{"compound": "aluminum antimonide", "space_group": "I-4m2", "system": "(100) face, 5.5 Å thick film", "method": "PW91", "mean density of states in a window of roughly ±0.2 eV centred on EF [states/eV per atom]": 0.313}
{"compound": "MoSi2-type CuHf2", "space_group": "I4/mmm", "system": "(001) face, 11.2 Å thick film", "method": "DFT (PBE)", "mean density of states in a window of roughly ±0.2 eV centred on EF [states/eV per atom]": 1.811}
{"compound": "intermetallic VW3", "space_group": "Cmmm", "method": "DFT (r2SCAN)", "mean density of states in a window of roughly ±0.2 eV centred on EF [states/eV per atom]": 0.461, "mean magnitude of the group velocity on the Fermi surface [10⁵ m/s]": 6.089}
{"compound": "SnSi2", "space_group": "I4/mmm", "method": "PW91+SOC", "mean density of states in a window of roughly ±0.2 eV centred on EF [states/eV per atom]": 0.460, "mean magnitude of the group velocity on the Fermi surface [10⁵ m/s]": 12.29}